| Compound | Space group | System | Functional | Remark | Total magnetization of the cell [μB] | Largest on-site spin moment [μB] |
|---|---|---|---|---|---|---|
| HfSiO₄ (hafnium orthosilicate) | I4₁/amd | Ru replacing Si, 1 in 8 | DFT-r2SCAN | doubtful: two programs disagree under PBEsol | 2 | 1.058 |